Computed values

## free-standing (100)-cut membrane of rutile-structured TiO₂ (P42/mnm) comprising 3 cationic layers, bare
r2SCAN+rVV10 results
remark: not checked against measurements; these methods wrongly put other TiO2 phases below rutile
E − E_bulk(rutile, P42/mnm): 709.8 meV per cation